DFT results

[PBEsol] Y2CrN3 (Immm, no. 71): net magnetization = 0.00 μB per atom
[r2SCAN+U] Tl2CuAuO2 (F222), (100) surface: VBM depth below vacuum = 4.42 eV
[HSE06+D3] In3Al2BiSb4 (R3m): calculated direct band gap = 0.78 eV, volumetric mass density = 5.73 g/cc, formation energy ΔE_cp relative to the most competing phases = 43 meV per atom
[r2SCAN] Sc4CON2 (R-3m, no. 166), spin-orbit: if heavy: logarithmic moment ω_log of the Eliashberg spectral function at the r2SCAN level, after any spin-orbit correction = 36.6 meV, λ_ep⟨(ħω)²⟩ in r²SCAN, including any correction for spin–orbit coupling = 611 meV²
[Boltzmann equation in r2SCAN] Al4Si4C7 (R-3m, no. 166), temperature: 300: r2SCAN direction-averaged lattice thermal conductivity κ_L at 300 K = 70.89 W m⁻¹ K⁻¹, lowest principal lattice thermal conductivity at 300 K from the phonon Boltzmann equation with r2SCAN force constants = 45.03 W m⁻¹ K⁻¹, κ_L,max/κ_L,min at 300 K (r2SCAN, BTE) = 1.86, mean relative phonon linewidth at 300 K (BTE, r2SCAN) = 0.55 %, coherence fraction κ_C/(κ_P + κ_C) at 300 K from r2SCAN BTE calculations = 0.57 %
[r2SCAN+rVV10] InSiPSe (P63mc, no. 186): bulk modulus B_0 = 34 GPa
[HSE06] Rb3Ca2VMo2O12 (C2/c, no. 15): maximum directional lattice thermal conductivity κ_lat at T = 300 K (BTE with HSE06 force constants) = 1.07 W m⁻¹ K⁻¹
[DD-RSH-CAM] Be3N2 (Ia-3): calculated excess of the smallest direct bandgap over the fundamental bandgap at the DD-RSH-CAM level = 0.00 eV
[HSE06, intrinsic part, bands filled at 300 K] HfBi6Te2 (P-3m1): HSE06 SHC = 138 ħ/e S/cm, σ_SH (HSE06, spin ∥ spin current) = 123 ħ/e S/cm
[r2SCAN] TaVIr2Ge2 (I-42d): shear modulus of elasticity = 80 GPa, Young's modulus of elasticity = 213 GPa
[r2SCAN] CsBaSb (P63/mmc), temperature: 300: κ_L,c(300 K) from DFT (r2SCAN) + phonon BTE = 0.75 W m⁻¹ K⁻¹
[r2SCAN+D4] GeSb4Te4 (P-3m1): volumetric mass density = 6.35 g/cc, formation energy ΔE_cp relative to the most competing phases = 25 meV per atom, density of states at the Fermi level = 0.03 per eV per atom [experiment: GeSb4Te4 (trigonal): density = 6.507 g/cm³ (calculated from X-ray cell)]